First-principles data

1. interstitial N in the Ru(0001) subsurface, 1.7 N atoms/nm², most stable site up to 2.15 Å deep: r2SCAN+rVV10 on rescaled rev-vdW-DF2 geometries (remark: the same calculation in rev-vdW-DF2 missed its lab check on pure metals) absorption energy (N taken from gaseous NH3 minus 3/2 H2, negative if exothermic) 2.00 eV, energy relative to N on the surface 2.33 eV
2. WN (Pm-3m), Ag on N's site, rich limits set by the pure elements or spontaneous vacancies, ignoring other compounds: optB86b-vdW on r2SCAN geometries (remark: not checked against measurements) solution energy (W-rich, Ag from bulk Ag) 4.29 eV, solution energy (N-rich, Ag from bulk Ag) 5.37 eV
3. gas-phase reaction Si(NMe2)3(OtBu) → Si(NMe2)3 + OtBu: ωB97M(2)//PBE0-D3(BJ) (remark: not checked against measurements) bond dissociation enthalpy at 298 K 513.9 kJ/mol
4. gaseous ZnMe2(py), py: pyridine: PBE0-D3(BJ) dipole moment 5.19 D, HOMO energy -6.37 eV, computed HOMO-LUMO gap 4.82 eV, zero-point energy 423.1 kJ/mol, standard entropy at 298 K 437 J/(mol K), harmonic wavenumber of the strongest infrared band 695 cm-1
5. N_O in amorphous In-Zn oxide (In:Zn = 2:1), at an O site originally bonded to In at 2.13 Å, In at 2.17 Å, In at 2.18 Å, In at 2.24 Å: HISS (remark: a learned potential made the glass; not checked against measurements, and a related check on crystals missed; one site in one model) reaction energy of filling the O vacancy (negative if favourable) (from ½N2, charge +2 when empty and -1 when filled, Fermi level at the conduction band minimum) 1.61 eV
6. H4SiO4 binding to [Zr(OH)2(H2O)6]²⁺ in water (giving [Zr(H3SiO4)(OH)(H2O)6]²⁺ + H2O), ligand, in any protonation state: silicate: LC-ωPBE-D3(BJ)/SMD//B3LYP-D4 with no outer waters (remark: not checked against measurements, and ωB97M-V/SMD's mean absolute error on binding constants is 8.1 log units) log10 of the equilibrium constant at 25 °C 2.8
7. orthorhombic diantimony triselenide (Pnma, #62), As replacing Sb, on the 4c site with 5 Se neighbours at a mean 2.84 Å: HSE (remark: this charge state isn't settled) distance from the As atom to its nearest neighbour, Se (charge +2) 2.37 Å, displacement of the As atom from the lattice site (charge +2) 0.44 Å, distance from the As atom to its nearest neighbour, Se (charge 0) 2.38 Å, displacement of the As atom from the lattice site (charge 0) 0.27 Å, distance from the As atom to its nearest neighbour, Se (charge -2) 2.38 Å, displacement of the As atom from the lattice site (charge -2) 0.85 Å
8. amorphous InGaZnO4 with a surface OH density of 6.9 nm⁻², N atom (bonded to 2 C and Hf, and to Ga of the surface) of intact adsorbed Hf(NMe2)4, coverage 0.86 per nm²: HSE06 ΔSCF on r2SCAN+rVV10 geometries (remark: its lab check passed, but had no case like this; one small patch, and a learned potential made the glass; the surface is metastable, as it has a lower form) core-level N 1s binding energy (from the vacuum level of the adsorbate-free surface, calibrated to one measured line) 403.52 eV
9. beta-trisilicon tetranitride, pair made of B replacing Si and C replacing Si, in its lowest form at each charge: HSE (remark: the pair may not be bound; the supercell may bias an open shell's anisotropy; its two charges lie on unlike sites or axes; not checked against measurements) transition level above the valence band top at a hydrostatic volume change of -1.5% (0/-1) 1.219 eV, transition level above the valence band top at a hydrostatic volume change of +1.5% (0/-1) 1.539 eV, transition level above the valence band top at -2% biaxial strain in the (001) plane (0/-1) 0.716 eV, transition level above the valence band top at +2% biaxial strain in the (001) plane (0/-1) 2.087 eV, transition level above the valence band top at -1% strain under uniaxial stress along [100] in the most favourable orientation (0/-1) 1.376 eV, transition level above the valence band top at +1% strain under uniaxial stress along [100] in the most favourable orientation (0/-1) 1.532 eV
10. dimerized Si0.5Ge0.5(100) with OH at the Si end and H at the Ge end of each dimer, on alternating sides of the row, etch step (*Ge)(*GeH)(*Si)Si(OH) + HF(g) → (*Ge)(*GeH)(*Si)SiF + H2O(g) (HF replacing OH), at the Si that starts bonded to O at 1.66, Si at 2.36, Ge at 2.40 and Ge at 2.47 Å, whose 1.66 Å bond breaks, 1.22 nm² cell: r2SCAN+rVV10 (remark: one random arrangement of the alloy) Si-F distance at the transition state (a bond that the reaction forms) 2.06 Å, O-H distance at the transition state (a bond that the reaction forms) 1.08 Å, F-H distance at the transition state (a bond that the reaction breaks) 1.32 Å, Si-O distance at the transition state (a bond that the reaction breaks) 1.86 Å, lower bound on the transition state's imaginary frequency 445 cm-1
11. isolated slab of 10 cation layers cleaved from bulk rutile TiO2 (P42/mnm) along the (001) plane, 2×2 cell, with 2 NH3 taken up on each face per 84 Å² cell: r2SCAN+rVV10 (remark: not checked against measurements) mean bond length of NH3 bound to 1 cation (at the surface) 2.21 Å, mean Bader charge of NH3 bound to 1 cation (at the surface) 0.09 e, mean bond length of O bound to 1 cation (at the surface) 1.71 Å, mean Bader charge of O bound to 1 cation (at the surface) -1.12 e, mean bond length of O bound to 2 cations (at the surface) 1.85 Å, mean Bader charge of O bound to 2 cations (at the surface) -1.13 e
12. H-covered Si(110) surface, band of the bend of SiH bonded to Ge and two Si (2 modes per cell) at the reacting site before the step H* + H* → H2(g) (at two bonded surface atoms (Ge-H and Ge-H)), 1.3 nm² cell: r2SCAN+rVV10 harmonic wavenumber (intensity-weighted mean) 631 cm-1, harmonic wavenumber with D in place of H 476 cm-1
13. step Cu(P(CH3)3)* → Cu* + P(CH3)3* on the Al-terminated θ-CuAl2(001) surface: harmonic transition-state theory on rev-vdW-DF2 (remark: this method missed its lab check on barriers) log10 of the forward rate constant in s⁻¹ (200 °C) 4.7, log10 of the forward rate constant in s⁻¹ (300 °C) 6.1, log10 of the forward rate constant in s⁻¹ (400 °C) 7.0
14. amorphous HfO2 with 6.7 OH per nm², reaction O-H* + Hf(MeCp)2Me(OMe) → O-Hf(MeCp)2(OMe)* + CH4 (Hf(MeCp)2Me(OMe) = methoxo(methyl)bis(methylcyclopentadienyl)hafnium) at a full inhibitor layer of acetic acid (bound by AcOH + OH* → C2H3O2* + H2O; 6.7 per nm²), less one molecule per cell,, 1.19 nm² cell, gas at 10 Pa: transition-state theory on r2SCAN+rVV10 (remark: not checked against measurements; a lower path may exist; a spectator ligand has slipped on or left its metal; a surface atom is drawn up, over an unknown barrier; an unconfirmed saddle; one patch of a glass that a learned potential made; with estimated vibrations) log10 of the prefactor of the reaction from the adsorbed state in s⁻¹ (250 °C) 10.1, log10 of the rate constant of the reaction from the adsorbed state in s⁻¹ (250 °C) -5.6
15. CH3CCH2 adsorbed on Cu(111): r2SCAN+rVV10//rev-vdW-DF2 (remark: the same calculation in rev-vdW-DF2 missed its lab check) formation energy (against CH4(g) and H2(g)) 3.50 eV
16. wz-AlN:Zn,Zr with 16.7% Zn and 16.7% Zr as percentages of all cation sites, (0001) film at -3% biaxial strain, one quasi-random Al32Zn8Zr8N48 cell: HSE06 on r2SCAN+rVV10 geometries (remark: this method missed its lab check) computed band gap (counting any defect levels) 2.81 eV